Task: estimate the DFT-r2SCAN result for the neutral silver self-interstitial in Ca<sub>6</sub>Ag<sub>16</sub>N (Im-3m) (46-atom cell, from the pure elements).
Answer: formation energy E<sub>f</sub> 1.97 eV

Task: estimate the DFT-HSE06 result for the (100) surface of Al2PAs (Pca21) (10.2 Å film).
Answer: calculated smallest direct gap 2.179 eV

Q: What does MN15-L give for Pt<sub>2</sub>BiSbAs<sub>2</sub> (P2<sub>1</sub>) (remark: doubtful)?
A: The 589 nm refractive index is 4.859.

Q: What does DFT-HSE06 give for Ni<sub>4</sub>Al (Imma)?
A: The net magnetization is 0.43 Bohr magnetons per atom.

Task: estimate the DFT (LDA) result for InGaAl3N5 (Imm2).
Answer: calculated max. energy gap near E<sub>F</sub> 2.052 eV and calculated energy of the lowest unoccupied state relative to the highest occupied state 2.052 eV

Task: estimate the DFT-HSE06 result for indium incorporated on the niobium sublattice (site 1 of 2) in monoclinic Nb<sub>6</sub>C<sub>5</sub> (1 in 18).
Answer: D(E) averaged from about 0.4 eV below to about 0.4 eV above E<sub>F</sub> 0.260 states/eV per atom

Q: What does TM give for rhodium incorporated on the cobalt sublattice in Mn<sub>2</sub>CoAl (F-43m) (1 in 8) (remark: doubtful: the moment doesn't fit the electron count, so bands are partly filled on this k-mesh)?
A: The total magnetization of the cell is 63.09 μB and the largest local magnetic moment (spin contribution) is 3.484 μB.

Task: estimate the DFT-r2SCAN result for neutral antisite scandium on the yttrium sublattice in YSc<sub>4</sub> (C2/m) (30-atom cell, Y-rich).
Answer: formation energy E<sub>f</sub> -0.15 eV

Task: estimate the MVS result for Cs2U2HfTiTe10 (P2/m).
Answer: D(E) averaged from about 0.4 eV below to about 0.4 eV above E<sub>F</sub> 0.422 states/eV per atom, DOS spin polarization near E<sub>F</sub> 33.77 % and largest local magnetic moment (spin contribution) 2.496 μB

Task: estimate the DFT-HSE06 result for P substituting for Se in SrFe2OSe2 (Pmmn) (1 in 8) (remark: not the ground state).
Answer: total magnetization of the cell 33 μB and largest local magnetic moment (spin contribution) 3.466 μB

Q: What does DFT-PBEsol give for indium incorporated on the zinc sublattice (next to 5 Ir, 1 Sr and 4 Zn) in SrIr<sub>5</sub>Zn<sub>7</sub> (C2) (1 in 14)?
A: The ΔE<sub>sub</sub> is 0.19 eV.

Task: estimate the r2SCAN+D3(BJ) result for Sb2Se2S (Cm).
Answer: cell volume per atom 26.1 Å^3/atom

Task: estimate the DFT-r2SCAN result for neutral antisite bismuth on the antimony sublattice in In<sub>2</sub>SbBi (P-4m2) (32-atom cell).
Answer: average outward displacement of the defect's nearest neighbors 0.058 angstrom and maximum host-atom displacement 0.058 angstrom

Task: estimate the DFT-r2SCAN result for TiSi3C4 (Cm) (remark: doubtful).
Answer: m<sub>e</sub>* 0.72 mₑ

Task: estimate the HISS result for BaYNO (Pca2<sub>1</sub>).
Answer: calculated bandgap 3.30 eV

Task: estimate the DFT-HSE06 result for a (010)-oriented Zr<sub>2</sub>Ta<sub>3</sub>Ge<sub>4</sub> surface (P2<sub>1</sub>/c) (3.5 Å film).
Answer: E<sub>vac</sub> − E<sub>F</sub> 4.11 eV

Q: What does HSEsol give for a (010)-oriented K<sub>2</sub>CdSbH surface (P2<sub>1</sub>/m) (7.2 Å film)?
A: The EA is 1.85 eV.

Q: What does DFT-r2SCAN give for Hg substituting for Zn (site 1 of 3) in MgCd2Zn3S6 (Cm) (1 in 9)?
A: The a-axis lattice constant is 14.70 angstrom, the b lattice parameter is 3.965 angstrom, the c is 9.511 angstrom, the mean distance between the dopant and its 4 nearest neighbours is 2.559 angstrom and the relative change in volume per atom is 1.538 %.

Q: What does r2SCAN+SOC give for C substituting for P (site 2 of 3) in In6P5As (P-4m2) (1 in 10) (remark: doubtful: it includes the strain energy of another functional's geometry)?
A: The ΔE<sub>sub</sub> is 3.55 eV.

Q: What does DFT-PBEsol give for the neutral copper self-interstitial in NaMgCuF<sub>6</sub> (P312) (27-atom cell)?
A: The calculated max. energy gap near E<sub>F</sub> is 3.409 eV and the calculated energy of the lowest unoccupied state relative to the highest occupied state is 0.299 eV.

Task: estimate the DFT-HSE06 result for a neutral sulfur-site vacancy (next to 1 Pt and 2 Ti) in TiPtS<sub>2</sub>Se<sub>2</sub> (Pm) (24-atom cell, from the pure elements) (remark: doubtful: it includes the strain energy of another functional's geometry).
Answer: formation energy E<sub>f</sub> 1.14 eV

Task: estimate the DFT-HSE06 result for a (100)-oriented Hg<sub>2</sub>ZnSTe<sub>2</sub> surface (I-4m2) (4.3 Å film).
Answer: ionisation energy 5.55 eV

Q: What does DFT-PBEsol give for a (110)-oriented HfZrTi<sub>2</sub>N<sub>4</sub> surface (P4mm) (11.0 Å film)?
A: The E<sub>vac</sub> − E<sub>F</sub> is 2.53 eV.

Task: estimate the r2SCAN+SOC result for a (100)-oriented Tl<sub>2</sub>ZnSiTe<sub>4</sub> surface (I-42m) (8.3 Å film) (remark: doubtful: it includes the strain energy of another functional's geometry).
Answer: surface energy per unit area 0.18 J m⁻²